Calculated properties

According to DFT (r2SCAN), the (10-10) surface of Ba4Ir2O9 (P-3m1) (ending in half a plane of O over O) has a surface energy of 0.99 J/m².
At the DFT (r2SCAN) level, the (110) surface of orthorhombic Bi3RhO7 (C222_1) (top layer 2 Bi, then 2 O) shows a surface energy of 0.71 J/m².
According to DFT (r2SCAN), the (110) surface of tetragonal Sc2Rh5AlB2 (P4/mbm) (top layer half a layer of Al, then ScRh2) has a surface energy of 2.39 J/m².
At the DFT (r2SCAN) level, the (001) surface of monoclinic Cu2MgV2O8 (P2_1/c) (top layer O, then Mg) shows a surface energy of 0.53 J/m².
At the DFT (r2SCAN) level, the (101) surface of tetragonal Co4Ni (I4/m) (top layer half a layer of Ni, then Co) shows a surface energy of 2.74 J/m².
According to DFT (r2SCAN), the (100) surface of tetragonal CaIrZn3 (P4/nmm) (top layer half a layer of Zn, then CaIrZn) has a surface energy of 1.02 J/m².
According to DFT (r2SCAN), the (100) surface of orthorhombic Na2ZnCl4 (sodium tetrachlorozincate) (Pnma) (top layer Na, then 2 Cl) has a surface energy of 0.22 J/m².
At the DFT (r2SCAN) level, the (10-11) surface of rhombohedral yttrium oxyfluoride (R-3m) (top layer F, then Y) shows a surface energy of 1.10 J/m².
At the DFT (r2SCAN) level, the (111) surface of tetragonal Mn7Pd9 (I4/mmm) (top layer Mn7Pd9, then Mn7Pd9) shows a surface energy of 1.62 J/m².
At the DFT (r2SCAN) level, the (001) surface of CuZn2AlS4 (I-42m) (ending in half a plane of Zn over 2 S) shows a surface energy of 0.77 J/m².
According to DFT (r2SCAN), the (010) surface of Sc6GeTe5 (C2/m) (ending in Te over Te and 2 Sc) has a surface energy of 0.64 J/m².
At the DFT (r2SCAN) level, the (100) surface of orthorhombic La5CuTi2O7S5 (Pnma) (top layer S, then O) shows a surface energy of 0.86 J/m².